ordered Hf0.5Zr0.5O2 (space group Pc, no. 7), La-Ti pair (La_Hf–Ti_Hf), an ordered alloy, in its lowest form at each charge
functional: DD-r²SCAN
remark: the pair may not be bound; the supercell may bias an open shell's anisotropy; not checked against measurements
lowest principal value of the elastic dipole tensor for q = -2, EF = E_VBM (positive = expansive): 14.1 eV
intermediate principal component of the defect elastic dipole in charge state -2, Fermi energy at the valence-band maximum, positive for a defect that expands the host: 20.8 eV
largest principal elastic dipole component, q = -2, Fermi level referenced to and set at the VBM (positive sign for lattice dilation): 27.9 eV

wurtzite GaN (space group P63mc), Be on Ga's site next to Fe on Ga's site, in its lowest form at each charge
functional: DD-r²SCAN
remark: not checked against measurements
lowest principal value of the elastic dipole tensor for q = -1, EF = E_VBM (positive = expansive): -8.2 eV
intermediate principal component of the defect elastic dipole in charge state -1, Fermi energy at the valence-band maximum, positive for a defect that expands the host: -7.9 eV
largest principal elastic dipole component, q = -1, Fermi level referenced to and set at the VBM (positive sign for lattice dilation): -5.6 eV

C (space group Fd-3m), Al on C's site next to Mg on C's site, in its lowest form at each charge
functional: hybrid DFT (HSE06)
minimum principal component of the elastic dipole tensor for q = 0 (positive = expansive): 19.5 eV
intermediate eigenvalue of the elastic dipole tensor in charge state 0 (positive for lattice expansion): 57.6 eV
highest principal component of the elastic dipole tensor, P_max (charge state 0, positive for expansion of the host): 65.9 eV

corundum (Al2O3), Ta in an interstitial position (Ta_i), in the lowest form on its migration path
functional: DFT (r2SCAN)
remark: a rival form or path lies close; the supercell may bias an open shell's anisotropy; not checked against measurements
lowest principal value of the elastic dipole tensor for q = +2, EF = E_VBM (positive = expansive): 30.2 eV
intermediate principal component of the defect elastic dipole in charge state +2, Fermi energy at the valence-band maximum, positive for a defect that expands the host: 33.1 eV
largest principal elastic dipole component, q = +2, Fermi level referenced to and set at the VBM (positive sign for lattice dilation): 50.0 eV

monoclinic ZrO2 (space group P2_1/c, no. 14), Ga-F pair (Ga_Zr–F_i), in its lowest form at each charge
functional: DD-r²SCAN
remark: not checked against measurements
minimum principal component of the elastic dipole tensor for q = 0 (positive = expansive): -9.8 eV
intermediate eigenvalue of the elastic dipole tensor in charge state 0 (positive for lattice expansion): 3.1 eV
highest principal component of the elastic dipole tensor, P_max (charge state 0, positive for expansion of the host): 12.3 eV

4H-SiC (space group P63mc), Al on Si's site next to O on C's site, in its lowest form at each charge
functional: hybrid DFT (HSE06)
remark: not checked against measurements
minimum principal component of the elastic dipole tensor for q = 0 (positive = expansive): 1.3 eV
intermediate eigenvalue of the elastic dipole tensor in charge state 0 (positive for lattice expansion): 2.3 eV
highest principal component of the elastic dipole tensor, P_max (charge state 0, positive for expansion of the host): 15.0 eV

polar orthorhombic HfO2 (space group Pca2_1, no. 29), Sr-H pair (Sr_Hf–H_i), in its lowest form at each charge
functional: hybrid DFT (HSE06)
remark: not checked against measurements
lowest principal value of the elastic dipole tensor for q = -1, EF = E_VBM (positive = expansive): 15.0 eV
intermediate principal component of the defect elastic dipole in charge state -1, Fermi energy at the valence-band maximum, positive for a defect that expands the host: 21.8 eV
largest principal elastic dipole component, q = -1, Fermi level referenced to and set at the VBM (positive sign for lattice dilation): 26.1 eV

c-Si, Au-Sb pair (Au_Si–Sb_Si), in its lowest form at each charge
functional: DFT (r2SCAN)
lowest principal value of the elastic dipole tensor for q = -1, EF = E_VBM (positive = expansive): 3.9 eV
intermediate principal component of the defect elastic dipole in charge state -1, Fermi energy at the valence-band maximum, positive for a defect that expands the host: 10.9 eV
largest principal elastic dipole component, q = -1, Fermi level referenced to and set at the VBM (positive sign for lattice dilation): 12.4 eV

2H-AlN, Li-Si pair (Li_Al–Si_Al), in its lowest form at each charge
functional: DFT (r2SCAN)
remark: not checked against measurements
lowest principal value of the elastic dipole tensor for q = -1, EF = E_VBM (positive = expansive): -7.9 eV
intermediate principal component of the defect elastic dipole in charge state -1, Fermi energy at the valence-band maximum, positive for a defect that expands the host: 2.5 eV
largest principal elastic dipole component, q = -1, Fermi level referenced to and set at the VBM (positive sign for lattice dilation): 4.4 eV

alpha-quartz SiO2 (space group P3_221, no. 154), N-Sn pair (N_O–Sn_Si), in its lowest form at each charge
functional: DFT (r2SCAN)
remark: not checked against measurements
lowest principal value of the elastic dipole tensor for q = -1, EF = E_VBM (positive = expansive): 0.1 eV
intermediate principal component of the defect elastic dipole in charge state -1, Fermi energy at the valence-band maximum, positive for a defect that expands the host: 4.3 eV
largest principal elastic dipole component, q = -1, Fermi level referenced to and set at the VBM (positive sign for lattice dilation): 8.8 eV

wurtzite ZnO (space group P63mc), Au on Zn's site, in its lowest form at each charge
functional: DD-r²SCAN
remark: not checked against measurements
minimum principal component of the elastic dipole tensor for q = 0 (positive = expansive): 3.8 eV
intermediate eigenvalue of the elastic dipole tensor in charge state 0 (positive for lattice expansion): 6.2 eV
highest principal component of the elastic dipole tensor, P_max (charge state 0, positive for expansion of the host): 11.0 eV

sinoite (Si2N2O), Al-N pair (Al_Si–N_O), in its lowest form at each charge
functional: DD-r²SCAN
remark: the pair may not be bound; not checked against measurements
lowest principal value of the elastic dipole tensor for q = -2, EF = E_VBM (positive = expansive): 5.8 eV
intermediate principal component of the defect elastic dipole in charge state -2, Fermi energy at the valence-band maximum, positive for a defect that expands the host: 10.3 eV
largest principal elastic dipole component, q = -2, Fermi level referenced to and set at the VBM (positive sign for lattice dilation): 19.1 eV

cubic Y2O3 (space group Ia-3), N on O's site next to Si on Y's site, in its lowest form at each charge
functional: DD-r²SCAN
remark: not checked against measurements
minimum principal component of the elastic dipole tensor for q = 0 (positive = expansive): -14.9 eV
intermediate eigenvalue of the elastic dipole tensor in charge state 0 (positive for lattice expansion): -13.2 eV
highest principal component of the elastic dipole tensor, P_max (charge state 0, positive for expansion of the host): -9.6 eV

cubic InP (space group F-43m, no. 216), Mg-N pair (Mg_In–N_P), in its lowest form at each charge
functional: DD-r²SCAN
lowest principal value of the elastic dipole tensor for q = -1, EF = E_VBM (positive = expansive): -13.2 eV
intermediate principal component of the defect elastic dipole in charge state -1, Fermi energy at the valence-band maximum, positive for a defect that expands the host: -13.2 eV
largest principal elastic dipole component, q = -1, Fermi level referenced to and set at the VBM (positive sign for lattice dilation): -12.6 eV

wurtzite BeO (space group P6_3mc, no. 186), Ga-vacancy pair (Ga_Be–V_Be), in the lowest form on its migration path
functional: DFT-PBEsol
remark: a rival form or path lies close; not checked against measurements
lowest principal value of the elastic dipole tensor for q = -1, EF = E_VBM (positive = expansive): 3.3 eV
intermediate principal component of the defect elastic dipole in charge state -1, Fermi energy at the valence-band maximum, positive for a defect that expands the host: 19.2 eV
largest principal elastic dipole component, q = -1, Fermi level referenced to and set at the VBM (positive sign for lattice dilation): 19.7 eV